Simulation summary

ScSbSe (P4/nmm) was studied in r2SCAN+rVV10, with independent particles, where its imaginary refractive index k of the film at 193 nm equals 1.96 and its optical constant n of the film at a wavelength of 193 nm equals 1.39. Ni4B2S6O25 (P-3) was studied in r2SCAN+U (remark: the magnetic order is undecided), where its net magnetic moment μ equals 0.22 Bohr magnetons per atom. Ga9CdSb9Se (R3m) was studied in an independent-particle absorption spectrum (r2SCAN, shifted to HSE06's gap), where its calculated offset of the absorption edge above Eg equals 0.32 eV, its optical anisotropy Δn (589 nm) equals 0.079 and its index of refraction at 589 nm equals 4.54. Within r2SCAN+rVV10, GaNd2Se (Cmcm) is found to have a mean free path above which phonons carry half of the heat at 300 K (Boltzmann transport, r²SCAN) of 48.1 nm and a four-phonon contribution to the total scattering rate of heat-carrying phonons at 300 K (BTE, r2SCAN) of 7.7 %. Nb3K2Br9 (C2/m) was studied in DFT-HSE06, where its net magnetic moment μ equals 0.00 Bohr magnetons per atom. scheelite-type sodium lanthanum tungstate (I-4) was studied in DFT-HSE06, where its κ_lat (a axis, 300 K, HSE06 BTE) equals 1.69 W m⁻¹ K⁻¹, its b-axis lattice thermal conductivity at 300 K (HSE06, phonon BTE) equals 1.69 W m⁻¹ K⁻¹, its κL,c (300 K, BTE, HSE06) equals 1.39 W m⁻¹ K⁻¹, its Λ at κ_cum/κL = 0.5 (HSE06 phonon BTE, 300 K) equals 7.7 nm, its HSE06-BTE average κ_lat at 300 K with no isotope scattering equals 1.59 W m⁻¹ K⁻¹ and its relative weight of the four-phonon channel in the scattering of phonons that carry heat, from HSE06-based Boltzmann transport at 300 K equals 10.0 %. reidite (zirconium silicate) (I41/a) was studied in DFT-r2SCAN, where its κph,a (300 K, r2SCAN BTE) equals 18.24 W m⁻¹ K⁻¹, its phonon thermal conductivity along b at 300 K from r²SCAN Boltzmann transport calculations equals 18.24 W m⁻¹ K⁻¹, its phonon thermal conductivity along the c axis at 300 K from r2SCAN Boltzmann transport calculations equals 12.14 W m⁻¹ K⁻¹, its mean free path above which phonons carry half of the heat at 300 K (Boltzmann transport, r²SCAN) equals 53.3 nm, its r2SCAN-BTE orientationally averaged lattice thermal conductivity at 300 K in the isotopically pure limit equals 16.51 W m⁻¹ K⁻¹ and its four-phonon contribution to the total scattering rate of heat-carrying phonons at 300 K (BTE, r2SCAN) equals 1.9 %. When ZrSiO4 (zircon, I41/amd) is measured, the thermal conductivity is 0.0401 W/(cm K) (single crystal, in the basal plane, 318.7 K, natural crystal with some impurity) and the thermal conductivity is 4.8 W/(m K) (along c, 298 K). Within r2SCAN+rVV10, Hg2MgTe3 (Imm2) (temperature: 300) is found to have a r2SCAN-BTE phonon thermal conductivity at 300 K, maximised over all directions of 0.74 W m⁻¹ K⁻¹, a r2SCAN-BTE orientationally averaged lattice thermal conductivity at 300 K in the isotopically pure limit of 0.63 W m⁻¹ K⁻¹, a four-phonon contribution to the total scattering rate of heat-carrying phonons at 300 K (BTE, r2SCAN) of 35.0 %, a mean free path above which phonons carry half of the heat at 300 K (Boltzmann transport, r²SCAN) of 24.4 nm, a κph,a (300 K, r2SCAN BTE) of 0.74 W m⁻¹ K⁻¹ and a phonon thermal conductivity along b at 300 K from r²SCAN Boltzmann transport calculations of 0.49 W m⁻¹ K⁻¹. Within perturbation theory (r2SCAN), Bi2Ba2O5 (P21/c) is found to have an electronic relative permittivity εel provided to AMSET of 4.8. Within DFT-HSE06, Ca9Ge3O2 (P-3m1) is found to have a calculated E_gap of 0.69 eV. The (010) surface of Zr3PdC (Cmcm) (another cut) was studied in DFT-r2SCAN, where its E_surf equals 1.84 J/m^2. Sn2Zn (I4/mcm) was studied in r2SCAN, with independent particles, where its imaginary refractive index k of the film at 365 nm equals 4.32 and its optical constant n of the film at a wavelength of 365 nm equals 0.64.